formula, case, functional, remark, tensile surface stress along the 7.13 Å in-plane lattice vector (compression negative) [N/m], "surface stress ⊥ 7.13 Å cell edge (+ tensile, − compressive) [N/m]", magnitude of the shear component of the surface stress along the 7.13 Å axis [N/m]
a free-standing (101) film of 6 cation layers cut from tetragonal (P42/nmc) HfO2, "indexed on a 3.6 × 3.6 × 5.2 Å cell, bare", r2SCAN+rVV10, not checked against measurements, 6.05, 5.20, 0.03